crystal; symmetry; system; method; remark; energy relative to the C2/m order with 56% unlike pairs [meV/atom]
Ga3PAs2; C2/m; C2/m order with 50% unlike pairs; r²SCAN; doubtful: it includes the strain energy of another functional's geometry; -4.473